2H-moly disulfide (P63/mmc, hexagonal), Ti_Mo, μ_tot(q = 0) = 0 μB, μ_tot(q = -1) = 1 μB by DFT (r2SCAN) (remark: such barriers missed their lab check, and real ones can be far lower) => classical capture barrier from the configuration-coordinate curves (hole capture at charge -1) 0.27 eV, Marcus capture barrier (hole capture at charge -1) 0.24 eV
bixbyite yttrium sesquioxide, Sn_Y, Y sublattice position coordinated by 6 O atoms, mean separation 2.28 Å, total spin magnetization 0 μB (charge state +1), 1 μB (charge state 0) by DFT (r2SCAN) (remark: one charge is never the lowest (negative U); from an extrapolated curve; such barriers missed their lab check, and real ones can be far lower) => classical capture barrier from the configuration-coordinate curves (electron capture at charge +1) 0.00 eV, Marcus capture barrier (electron capture at charge +1) 0.01 eV
wurtzite gallium mononitride, F_i–P_N center, total magnetization (μB): 1 for q = +2, 0 for q = +1, metastable minimum for q = +1 by hybrid DFT (HSE06) (remark: it has rearranged away from the named sites; one charge is never the lowest (negative U); such barriers missed their lab check, and real ones can be far lower) => classical capture barrier from the configuration-coordinate curves (electron capture at charge +2) 0.84 eV, Marcus capture barrier (electron capture at charge +2) 0.28 eV, classical capture barrier from the configuration-coordinate curves (hole capture at charge +1) 0.25 eV, Marcus capture barrier (hole capture at charge +1) 0.28 eV
monoclinic HfO2 (P21/c), W on Hf's site next to interstitial H, net spin 1 μB at charge +2 and 2 μB at charge +1, in a metastable form at charge +1 by hybrid DFT (HSE06) (remark: the pair isn't bound at some charges; the host also self-traps holes; from an extrapolated curve; such barriers missed their lab check, and real ones can be far lower) => classical capture barrier from the configuration-coordinate curves (hole capture at charge +1) 1.44 eV
corundum (aluminum(III) oxide), As_O, μ_tot(q = 0) = 1 μB, μ_tot(q = -1) = 0 μB by DD-r2SCAN (remark: such barriers missed their lab check, and real ones can be far lower) => classical capture barrier from the configuration-coordinate curves (electron capture at charge 0) 2.09 eV, Marcus capture barrier (electron capture at charge 0) 2.09 eV
wurtzite ZnO (P63mc), Tc on Zn's site, net spin 3 μB at charge +2 and 4 μB at charge +1, in a metastable form at charge +2 by hybrid DFT (HSE06) (remark: from an extrapolated curve; such barriers missed their lab check, and real ones can be far lower) => classical capture barrier from the configuration-coordinate curves (electron capture at charge +2) 0.07 eV, Marcus capture barrier (electron capture at charge +2) 0.06 eV, Marcus capture barrier (hole capture at charge +1) 0.12 eV
beta-Ga2O3 (C2/m), P on O's site, on the O site with 4 Ga neighbours at a mean 2.01 Å, and after taking an electron on the O site with 3 Ga neighbours at a mean 1.87 Å, net spin 0 μB at charge +7 and 1 μB at charge +6 by hybrid DFT (HSE06) (remark: it has rearranged away from the named sites; the same atoms are lower as another defect; one charge is never the lowest (negative U); an unsure charge correction; one vibration describes it poorly; from an extrapolated curve; such barriers missed their lab check, and real ones can be far lower) => classical capture barrier from the configuration-coordinate curves (electron capture at charge +7) 0.01 eV, Marcus capture barrier (electron capture at charge +7) 0.00 eV
zinc-blende CdTe (F-43m), Pb on Cd's site, net spin 1 μB at charge +1 and 0 μB at charge 0 by DD-r2SCAN (remark: from an extrapolated curve; such barriers missed their lab check, and real ones can be far lower) => classical capture barrier from the configuration-coordinate curves (electron capture at charge +1) 0.93 eV
α-quartz SiO2 (P3221), Zr on Si's site next to interstitial H, net spin 1 μB at charge 0 and 0 μB at charge -1, in a metastable form at charge -1 by DD-r2SCAN (remark: one charge is never the lowest (negative U); one vibration describes it poorly; such barriers missed their lab check, and real ones can be far lower) => classical capture barrier from the configuration-coordinate curves (electron capture at charge 0) 0.01 eV, Marcus capture barrier (electron capture at charge 0) 0.00 eV, Marcus capture barrier (hole capture at charge -1) 1.44 eV
bixbyite diindium trioxide, Mg_In, 6-fold O-coordinated In site, mean distance 2.19 Å, total magnetic moment 1 μB for q = 0 and 0 μB for q = -1, metastable configuration for q = -1 by hybrid DFT (HSE06) (remark: the same atoms are lower as another defect; such barriers missed their lab check, and real ones can be far lower) => classical capture barrier from the configuration-coordinate curves (electron capture at charge 0) 0.02 eV
c-elemental silicon, Mn_i–Au_Si center, μ_tot(q = +1) = 3 μB, μ_tot(q = 0) = 4 μB by HISS (remark: may be a broken-symmetry spin state; from an extrapolated curve; such barriers missed their lab check, and real ones can be far lower) => classical capture barrier from the configuration-coordinate curves (electron capture at charge +1) 1.15 eV, classical capture barrier from the configuration-coordinate curves (hole capture at charge 0) 0.51 eV
4H-SiC (P63mc), Mg on Si's site next to Ti on Si's site, on the quasi-cubic site of Si and the quasi-cubic site of Si, net spin 1 μB at charge -1 and 0 μB at charge -2 by DFT (r2SCAN) (remark: from an extrapolated curve; such barriers missed their lab check, and real ones can be far lower) => classical capture barrier from the configuration-coordinate curves (hole capture at charge -2) 0.61 eV